DFT results

Q: What does HSE06 give for Si_Al defect near the interface between amorphous Al2O3 and the amorphous SiO2 beneath it (4.9 Å into the amorphous Al2O3 from interface 2, at a site bonded to 5 O) (remark: one site in one model; a metastable level; includes a wider rearrangement of the stack; not converged with the cell's size; this method missed its lab check)?
A: The 0/-1 trap level above the valence band edge of amorphous Al2O3 is 4.38 eV, the Ec − E(0/-1), amorphous Al2O3 is 1.06 eV, the 0/-1 trap level above the valence band edge of amorphous SiO2 is 4.87 eV and the Ec − E(0/-1), amorphous SiO2 is 2.60 eV.